Task: estimate the PBEsol result for MgHg2ZnTe4 (space group R3m) (R3m order with 20% unlike pairs).
Answer: total energy with respect to the R3m configuration with 40% unlike-atom pairs 1.164 meV per atom